Computed values

1. Fe2MnNi5Pt2 (space group C2/m), neutral Pt monovacancy (V_Pt), 30-atom cell, from the pure elements: PBEsol E_f 2.0 eV
2. Ba6GaSb2 (space group P31m), neutral Sb vacancy, 27-atom cell, from the pure elements: SevenNet-0 (machine-learned potential) E_f 2.7 eV
3. MoO4Ta(100) surface (space group I4_1md), 10.3 Å film: mBEEF (remark: doubtful: it includes the strain energy of another functional's geometry) surface formation energy 1.2 J/m²
4. LaPd (space group Pnma), Ag-on-Pd substitution (Ag_Pd), 1 in 16: HSE06 density of states within about 0.4 eV of the Fermi energy 0.608 states/eV per atom
5. Al3As6BGa2 (space group Pm), Pb-on-Ga substitution (Pb_Ga) (site 2 of 2), 1 in 4: r2SCAN calculated maximum gap around the Fermi energy 0.332 eV, calculated energy of the lowest unoccupied state relative to the highest occupied state 0.000 eV
6. AlCl6Co, Zn-on-Co substitution (Zn_Co) in a sheet, 1 in 4: HISS net magnetic moment of the simulation cell (spin only) 1 Bohr magnetons, largest atomic spin magnetic moment 0.182 Bohr magnetons
7. Cd2P2Ra(11-20) surface (space group P-3m1), 6.6 Å film: N12-SX electron affinity (EA) 2.8 eV
8. CLa3Sb (space group Pm-3m): r2SCAN-L density of states within about 0.4 eV of the Fermi energy 0.726 states/eV per atom